Calculated properties

monoclinic ZrO2 (P21/c), Mg on Zr's site next to Ti on Zr's site, charge -1, spin 1/2, about C1 symmetry, nucleus: O with 3 Zr at 2.06 to 2.22 Å, 2.62 Å from the atom with the most spin by r2SCAN on HSE06 geometries (remark: this charge is never the stable one; the sign means little, as η is near 1) → ¹⁷O C_Q -1.66 MHz
MgZnO2 (Pmc21) with W on 12.5% of the Zn sites (2.6×10²¹ cm⁻³), ordered alloy, periodic array of neutral dopants, at the undoped r2SCAN lattice, site symmetry m, no spin-orbit coupling by DFT (r2SCAN) (remark: not checked against measurements; the host is distorted throughout the cell; another form is close in energy, and other methods may prefer it; the valence band edge is ill-defined) → doping-induced valence-band-edge shift ΔE_v for the lowest split component (majority spin) -0.529 eV, spectral weight of the lowest level of the split valence band edge (majority spin) 10 %, doping-induced shift of the second-lowest level of the split valence band edge (majority spin) -0.078 eV, majority-spin spectral weight of the second-lowest VBM sublevel 41 %
Hf on Mo's site in amorphous MoN, mean over sites by PBEsol on r2SCAN geometries (remark: not checked against measurements; a learned potential made the glass; some hops differ from the host atom's; sites were chosen for an easy hop of the host's atom) → solute–vacancy binding energy for an adjacent Mo vacancy (positive = attraction) 0.44 eV, ΔQ relative to Mo self-diffusion (ΔE_m − E_b, vacancy mechanism, E_b > 0 for attraction) -0.85 eV
4-atom Sb cluster on the bare, p(2×2)-reconstructed Ge(100) surface with buckled dimers, unreacted with the surface by rev-vdW-DF2 (remark: the same calculation in r2SCAN+rVV10 missed its lab check) → energy of the heaped or upright form relative to the flat-lying form 0.22 eV
IrO(hfac)* → Ir(hfac)* + O* on Ir(100), hfac: hexafluoroacetylacetonate by rev-vdW-DF2 (remark: the barrier may be far too high, as the path may not begin at the reactant's lowest pose) → length of the breaking Ir-O bond in the transition state 2.27 Å, magnitude of the imaginary frequency at the transition state in the rigid-slab approximation 228 cm-1, Q_ads^TS (Bader, net) -1.39 e, ZPVE correction to the forward barrier height -0.02 eV
nitrided SiO₂/4H-SiC(112̄0), C atom (bonded to 4 Si at 1.83 to 1.91 Å; 2.2 Å from the defect's centre; 2.2 Å into the 4H-SiC from the interface) at interstitial H (charge -1; 3.7 Å into the 4H-SiC from the interface) in a stack by HSE06 ΔSCF (remark: atoms' shifts narrowly missed their lab check; one small model of the interface) → ΔE_B(C 1s) relative to the mean E_B inside the 4H-SiC without the defect -0.69 eV
single germanium atom on the (110) face of aluminum by transition-state theory on RPBE with r2SCAN+rVV10's prefactor (remark: the same calculation in r2SCAN+rVV10 missed its lab check on barriers) → rate constant k_hop(25 °C) per path, second easiest direction 1.1 s⁻¹, rate constant k_hop(100 °C) per path, second easiest direction 320 s⁻¹, rate constant k_hop(250 °C) per path, second easiest direction 200000 s⁻¹, rate constant k_hop(400 °C) per path, second easiest direction 7e+06 s⁻¹
α-AlF₃(011̄2) at its fivefold-coordinated site, ligand transfer F* + Ga(CH3)3 → CH3* + GaF(CH3)2, which hands CH3 to a top Al atom (originally bonded to 5 F), 1.92 nm² cell by r2SCAN+rVV10 (remark: the saddle covers only part of the step) → Bader atomic charge of the reacting aluminum atom in the transition-state structure 2.63 e, Bader atomic charge of the reacting fluorine atom in the transition-state structure -0.86 e, Bader atomic charge of the reacting gallium atom in the transition-state structure 1.40 e, Bader atomic charge of the reacting carbon atom in the transition-state structure -0.63 e
TaN(100) (cubic, clean, distorted), Ta atom (bonded to 5 Cl, and to N and 2 Ta of the surface) of intact adsorbed TaCl5, coverage 0.65 per nm² by RPBE ΔSCF on r2SCAN+rVV10 geometries (remark: its lab check passed, but had no case like this; the thin slab distorts; the surface is metastable, as it has a lower form; the slab is probably too thin, so it may be 0.4 eV off; its calibration, in a metal, may not carry over; less sure for a transition metal in a compound) → Ta 4f7/2 binding energy (referenced to the Fermi level, calibrated to one measured line) 23.61 eV
cristobalite-like germanium diselenide (I4̄2d), interstitial titanium (Tiᵢ), in the growth that favours it most, with chemical potentials relative to the elements of -3.09 eV for Ti by r2SCAN+rVV10 with HSE06 band edges (remark: a lower state may be missing; not checked against measurements) → formation energy in the +2 charge state with the Fermi level at the valence band maximum 0.40 eV, formation energy in the +1 charge state with the Fermi level at the valence band maximum 1.57 eV, formation energy in the 0 charge state with the Fermi level at the valence band maximum 2.82 eV, formation energy in the -1 charge state with the Fermi level at the valence band maximum 4.39 eV, formation energy in the -2 charge state with the Fermi level at the valence band maximum 6.30 eV, formation energy in the -3 charge state with the Fermi level at the valence band maximum 8.45 eV
c-silicon, tin–gold complex (SnSi–AuSi), charge 0, spin 1/2, about Cs symmetry, nucleus: Si with 3 Si at 2.32 to 2.37 Å and 1 Au at 2.40 Å, with the most spin, mean of 2 alike by PBEsol on HSE06 geometries → site spin magnetisation (Voronoi-cell integration) 0.146 electrons
In_Zn-doped cubic ZnS (F-43m) at 1.56% Zn-site occupancy (4.0×10^20 cm^-3), periodic array of neutral dopants, at the undoped r2SCAN lattice, no spin-orbit coupling by LAK on r2SCAN geometries (remark: not checked against measurements; one dopant per cell can't show mixed charge states) → ratio of free-carrier concentration in the host bands to dopant concentration 0.00
the gas-phase dissociation Ti(MeCp)H3 → Ti(MeCp)H2 + H by CCSD(T)//ωB97X-D3(BJ) (remark: not checked against measurements; some of this molecule's thresholds have a large triples correction) → bond dissociation energy at 0 K 2.52 eV
AlN:Mg,Hf (8.33 and 8.33 cat%, respectively), layered hexagonal structure with the layers fixed flat, clamped to the wurtzite phase's (0001) plane at +3% biaxial strain, one quasi-random Al40Mg4Hf4N48 cell by r2SCAN+rVV10 → cell volume per cation 19.98 Å^3, lattice constant ratio (c/a) 1.324, average biaxial film stress σ_f (compressive negative) -11.4 GPa
bixbyite indium oxide, molybdenum–gallium complex (MoIn–GaIn), charge +1, spin 1, on the In site with 6 O at a mean 2.18 Å and the In site with 6 O at a mean 2.19 Å, about C1 symmetry, nucleus: Mo with 6 O at 2.00 to 2.17 Å, part of the defect and with the most spin by DD-PBE0 on HSE06 geometries (remark: transition-metal guests' couplings missed their lab check; the orbital term is left out, and may be large) → A_iso(⁹⁵Mo) 85.8 MHz, anisotropic ⁹⁵Mo hyperfine constant b (A∥ = a + 2b) -10.2 MHz
baddeleyite-type hafnium oxide, tungsten–lanthanum complex (WHf–LaHf), charge +2, spin 1/2, about C1 symmetry, nucleus: O with 2 Hf at 2.04 to 2.08 Å, 1 O at 2.09 Å and 1 La at 2.36 Å, 2.09 Å from the atom with the most spin by hybrid DFT (HSE06) → N_p↑ − N_p↓ in the atom's PAW sphere 0.387 electrons
the reaction AlH(CH3)2* → AlH(CH3)* + CH3* on Al/Ni-terminated NiAl(110) precovered with 22.4 Ni per nm², 0.94 nm² cell by rev-vdW-DF2 (remark: this method missed its lab check on clean surfaces' barriers; the surface itself rearranges; the program warned about an electronic state; the layer rearranges into a higher form than its reference, and a lower one may exist; an adsorbed state may be short-lived; it may split as it lands) → E_TS − E_IS, with the adsorbed reactant as initial state 0.29 eV
clean RuAl(110) slab, C atom (bonded to H and 2 C, and to Ru of the surface; one of 3 alike) of intact adsorbed pyridine, coverage 1.00 per nm² by PBEsol ΔSCF on r2SCAN+rVV10 geometries (remark: not checked against measurements) → core-level C 1s binding-energy shift (relative to C bonded to H and 2 C in gaseous pyridine, a mean over 3 such atoms, after adding the adsorbate-free surface's work function) -1.81 eV
Co(iPr-dad)2 adsorbed on Co/Si-terminated CoSi(100) precovered with 2.6 CH3 per nm², 1.56 nm² cell, iPr-dad: 1,4-diisopropyl-1,4-diazabutadiene by r2SCAN+rVV10//rev-vdW-DF2 (remark: the same calculation in rev-vdW-DF2 missed its lab check on clean surfaces; the energy of spin polarization is rev-vdW-DF2's; the program warned about an electronic state; the slab's lower magnetic state isn't used) → adsorption energy, with more negative values meaning stronger binding -1.59 eV, change in adsorption energy relative to the clean surface (positive = weaker binding) 0.53 eV
N₂O(ads) → NO(ads) + N(ads) on Mo(110) at a CO precoverage of 10.7 nm⁻², 1.12 nm² cell by harmonic transition-state theory on rev-vdW-DF2 (remark: this method missed its lab check on clean surfaces' barriers; an adsorbed state may be short-lived; the barrier may be too high, as the path starts above the reactants' lowest state) → log10 k_fwd (s⁻¹) at 200 °C 7.0, log10 k_fwd (s⁻¹) at 300 °C 8.2, log10 k_fwd (s⁻¹) at 400 °C 9.0
interstitial metal atom, Ta, in organosilicate low-k dielectric (SiCOH) with [CH3]/[Si] = 2/3, Fermi level at mid-gap by HSE06 on r2SCAN geometries (remark: not checked against measurements; the glass is a bond-switching model; a higher charge may be more stable) → energetically favored charge state 1 e
In vacancy close to the interface between Al₂O₃ and the In-terminated InP(001) surface, 3.5 Å into the InP from interface 1, the upper cation-terminated (001) face of InP against Al2O3, at a site bonded to 4 P by hybrid DFT (HSE06) (remark: one site in one model; a metastable level; this method missed its lab check) → vertical transition level relative to the valence band maximum of InP, q = -2 → -3 1.54 eV, relaxation energy after the vertical transition from charge -2 to -3 0.46 eV, vertical transition level relative to the valence band maximum of InP, q = -3 → -2 0.81 eV, relaxation energy after the vertical transition from charge -3 to -2 0.27 eV, total mass-weighted displacement, -2/-3 4.7 amu^½ Å
h-BN (P63/mmc), C on B's site next to N on B's site, at the measured lattice, charge 0, spin 1/2, about C1 symmetry, nucleus: N with 1 C at 1.28 Å and 1 B at 1.44 Å, 2.21 Å from the atom with the most spin by hybrid DFT (HSE06) → N_p↑ − N_p↓ in the atom's PAW sphere 0.036 electrons
amorphous gallium-zinc oxide (1:1 Ga:Zn), O atom (of a hydroxyl; neighbours Ga at 1.88 Å (which has 4 O), Zn at 2.00 Å (5 O); H at 0.966 Å; 0.97 Å from the defect) at interstitial H (charge +1; as a hydroxyl; nearest metals Ga at 2.4 Å, Zn at 2.4 Å, Ga at 3.0 Å, Zn at 3.1 Å and Zn at 3.5 Å) by LAK on r2SCAN geometries (remark: such values missed their lab check; a learned potential made the glass; the sign means little, as η is near 1) → oxygen-17 quadrupolar coupling C_Q -6.91 MHz, η_Q 0.85